freestanding (011)-oriented ZrO2 thin film 8 cation layers thick, cut from the ferroelectric orthorhombic Pca2_1 phase, polar axis c, with 1 × (O replaced by 2 F) on each face per 38 Å² cell, faces named by its polarization as cut / r2SCAN on r2SCAN+rVV10 geometries (remark: not checked against measurements; the film left that phase as it relaxed, and what it became depends on the search; rough, as the bare film leaves this phase) / reaction energy relative to the bare film per O replaced by 2 F, consuming HF and releasing H2O (negative if favorable): -2.164 eV
freestanding (001)-oriented Hf0.5Zr0.5O2 thin film 6 cation layers thick, cut from the ferroelectric orthorhombic Pca2_1 phase, polar axis c, Hf and Zr in alternate planes, 1×2 cell, with 2 × (OH⁻ added on the positive face and H⁺ added on the negative face) per 53 Å² cell / r2SCAN+rVV10 (remark: not checked against measurements; rough, as the bare film leaves this phase) / ΔE_rxn per pair of charges added to the faces (clean-slab reference, H2O consumed, exothermic if negative): -1.741 eV
free-standing HfO2 slab (parent phase: tetragonal P42/nmc, orientation: (110), cation layers: 6), indexed on a 3.6 × 3.6 × 5.2 Å cell, with 3 H2O taken up on each face per 26 Å² cell / r2SCAN on r2SCAN+rVV10 geometries (remark: the same calculation in r2SCAN+rVV10 missed its lab check; the bare film was held to its symmetry) / average adsorption energy E_ads per H2O molecule, referenced to the clean slab (negative if favourable): -1.414 eV